Simulation summary

| formula | space group | system | measured | method | remark | ΔH_f [eV/atom] |
|---|---|---|---|---|---|---|
| YZnSn | Imma, no. 74 | - | - | RPBE | doubtful: it includes the strain energy of another functional's geometry | -0.40 |
| NbSi5C6 | P3m1 | - | - | LDA | doubtful: it includes the strain energy of another functional's geometry | -0.11 |
| NiMo | P-6m2, no. 187 | - | - | r2SCAN+rVV10 | - | 0.21 |
| SnReS4 | P-6m2 | - | - | PBE+D3(BJ) | - | -0.26 |
| ordered PbS0.5Te0.5 | R-3m, no. 166 | - | - | PBE | doubtful: it includes the strain energy of another functional's geometry | -0.44 |
| ordered Ta0.25Nb0.75N | P-6m2, no. 187 | - | - | PET-MAD-S 1.6 (machine-learned potential) | - | -1.32 |
| rock-salt MgTe | - | started as rocksalt | MgTe (wurtzite, P63mc): formation enthalpy = -209.3 kJ/mol, or -1.085 eV/atom (298 K) | r2SCAN+D3(BJ)-ATM | - | -1.00 |
| CoNiIn | P3m1 | - | - | PBEsol | - | 0.10 |
| NiGa2Te4 | P-42m, no. 111 | - | - | SCAN | doubtful: it includes the strain energy of another functional's geometry | -0.18 |
| ScAlO3 | C2/m, no. 12 | - | - | WC | doubtful: it includes the strain energy of another functional's geometry | -3.32 |
| Sr2MgReS6 | I4/m, no. 87 | - | - | PBE | - | -1.04 |
| PbHgSe2 | R-3m, no. 166 | - | - | r2SCAN | - | -0.37 |
| InPO3 | R3m, no. 160 | - | - | rev-vdW-DF2 | - | -1.67 |
| cubic perovskite PbTiO3 | - | started as Pm-3m | PbTiO3 (P4mm): formation enthalpy = -2.4765 eV/atom (298 K) | PBEsol | - | -2.35 |
| ScPb2NbO6 | Amm2, no. 38 | - | - | PBEsol | - | -2.39 |
| TiTaO4 | R-3m | - | - | MACE-MPA-0 (machine-learned potential) | - | -2.83 |
| Sn4SiGe3 | Pm | - | - | PBEsol | doubtful: it includes the strain energy of another functional's geometry | 0.11 |
| PbZrO3 | P4mm, no. 99 | - | - | PBEsol | - | -2.52 |
| GdTl3 | Pm-3m, no. 221 | - | formation enthalpy = -35.22 kcal/mol (AuCu3 type, 298 K, DTA) | PET-OMat-S (machine-learned potential) | - | -0.29 |
| AgCrSe2 | R3m | spins ferromagnetic | - | LDA | doubtful: it includes the strain energy of another functional's geometry | -0.21 |
| Nb3Mo3C4 | P4mm | - | - | PBEsol | - | -0.34 |
| Co6PdNi | Pm, no. 6 | - | - | PET-OMat-S (machine-learned potential) | - | 0.05 |
| SrSc2TiO6 | R32, no. 155 | - | - | revPBE | doubtful: it includes the strain energy of another functional's geometry | -2.93 |
| CdSn5Se6 | Cmm2 | - | - | rVV10 | doubtful: it includes the strain energy of another functional's geometry | -0.28 |